[r2SCAN] Sr2AgZn4Ga3 (P-4m2): perceptual lightness L* = 84, CIELAB a* (+ red, − green) = -5, CIELAB b* = 7, chroma (C*ab) = 9
[r2SCAN] CaHfCu10 (Pmmm, no. 47): perceptual lightness L* = 83, CIELAB a* (+ red, − green) = 1, CIELAB b* = 8, chroma (C*ab) = 8
[r2SCAN] Y4GaCSb (Cmcm, no. 63): perceptual lightness L* = 70, CIELAB a* (+ red, − green) = 4, CIELAB b* = 2, chroma (C*ab) = 4
[r2SCAN] Sr4LaIn5 (P4/mmm, no. 123): perceptual lightness L* = 82, CIELAB a* (+ red, − green) = 4, CIELAB b* = 0.00, chroma (C*ab) = 4
[r2SCAN] BaCaAu2 (P63/mmc): perceptual lightness L* = 74, CIELAB a* (+ red, − green) = 4, CIELAB b* = 12, chroma (C*ab) = 12
[r2SCAN] La2Zn5In (Cmcm, no. 63): perceptual lightness L* = 80, CIELAB a* (+ red, − green) = 0.00, CIELAB b* = -1, chroma (C*ab) = 1
[r2SCAN] Ir5In7 (I4mm, no. 107): perceptual lightness L* = 77, CIELAB a* (+ red, − green) = 1, CIELAB b* = 5, chroma (C*ab) = 5
[r2SCAN] Ag2In2Bi (P4/mbm): perceptual lightness L* = 92, CIELAB a* (+ red, − green) = -1, CIELAB b* = 1, chroma (C*ab) = 2
[r2SCAN] Pd2ZnAl (Fm-3m): perceptual lightness L* = 83, CIELAB a* (+ red, − green) = 5, CIELAB b* = 30, chroma (C*ab) = 30
[r2SCAN+rVV10] SrLa5As6 (C2/m): perceptual lightness L* = 60, CIELAB a* (+ red, − green) = 0.00, CIELAB b* = 1, chroma (C*ab) = 1
[r2SCAN] MgAg2Al (Fm-3m, no. 225): perceptual lightness L* = 83, CIELAB a* (+ red, − green) = -1, CIELAB b* = -7, chroma (C*ab) = 7
[r2SCAN] NaYbSe2 (R-3m): perceptual lightness L* = 41, CIELAB a* (+ red, − green) = -2, CIELAB b* = -11, chroma (C*ab) = 11
[r2SCAN] Ru2ZrGa (P4/mmm, no. 123): perceptual lightness L* = 73, CIELAB a* (+ red, − green) = -3, CIELAB b* = -3, chroma (C*ab) = 4
[r2SCAN] CaIr2Zn3 (Cmcm, no. 63): perceptual lightness L* = 76, CIELAB a* (+ red, − green) = 1, CIELAB b* = 6, chroma (C*ab) = 6
[r2SCAN] ordered CuSe0.5S0.5 (I-42d, no. 122): perceptual lightness L* = 88, CIELAB a* (+ red, − green) = -2, CIELAB b* = 59, chroma (C*ab) = 59
[r2SCAN] Ni5AlSb (P4/mmm): perceptual lightness L* = 84, CIELAB a* (+ red, − green) = -1, CIELAB b* = 9, chroma (C*ab) = 9
[r2SCAN] YScPdAg (P4mm, no. 99): perceptual lightness L* = 73, CIELAB a* (+ red, − green) = 3, CIELAB b* = 20, chroma (C*ab) = 20
[r2SCAN] La2Pd3Al2 (Cmcm, no. 63): perceptual lightness L* = 75, CIELAB a* (+ red, − green) = 1, CIELAB b* = 1, chroma (C*ab) = 2
[r2SCAN] Mg2Rh5SnSi2 (P4/mbm): perceptual lightness L* = 79, CIELAB a* (+ red, − green) = 0.00, CIELAB b* = 6, chroma (C*ab) = 6
[r2SCAN] CuAgIn (Ima2, no. 46): perceptual lightness L* = 90, CIELAB a* (+ red, − green) = 0.00, CIELAB b* = 0.00, chroma (C*ab) = 0.00
[r2SCAN] Sc3RuZn8 (R3m, no. 160): perceptual lightness L* = 77, CIELAB a* (+ red, − green) = 1, CIELAB b* = 3, chroma (C*ab) = 3
[r2SCAN] Pu5Ru3 (I4/mcm, no. 140): perceptual lightness L* = 82, CIELAB a* (+ red, − green) = 1, CIELAB b* = 3, chroma (C*ab) = 3
[r2SCAN] Ti4Ru7Ge6 (Im-3m, no. 229): perceptual lightness L* = 80, CIELAB a* (+ red, − green) = 1, CIELAB b* = 1, chroma (C*ab) = 1
[r2SCAN] La2RhIr3 (R-3m, no. 166): perceptual lightness L* = 83, CIELAB a* (+ red, − green) = 2, CIELAB b* = 8, chroma (C*ab) = 8